| Formula | Space group | Case | Method | Minimum optical phonon frequency at q = 0 (r2SCAN, imaginary given as negative) [1/cm] | Highest Γ-point phonon frequency without LO-TO splitting (r2SCAN) [1/cm] | r2SCAN frequency of the softest cell-doubling mode (imaginary shown as negative) [1/cm] | Softest unstable phonon frequency calculated with the r2SCAN functional (negative, or 0 if there is none) [1/cm] | Maximum phonon frequency (r2SCAN) [1/cm] | Average phonon frequency (r2SCAN) [1/cm] |
|---|---|---|---|---|---|---|---|---|---|
| Li₂ZnGeO₄ (lithium zinc germanate) | Pc | element: Ge | r2SCAN+rVV10, harmonic | 115 | 755 | 75 | 0 | 818 | 405 |